Task: estimate the r2SCAN result for Ti₄MoCo₃ [P4/mmm] (remark: doubtful: a missing or small moment may come from starting with too little spin, or none).
Answer: formation energy -0.24 eV per atom

Q: What does PET-OMat-S (machine-learned potential) give for Cd₃HgS₃Te [Pc]?
A: The compression modulus is 47 GPa.

Q: What does MS-B86bl give for GaTaO₄ [F4̄3m]?
A: The mean atomic volume is 25.3 A^3/atom.

Task: estimate the PET-OMat-S (machine-learned potential) result for RhAlCu₆ [P4/mmm].
Answer: mean atomic volume 12.4 A^3/atom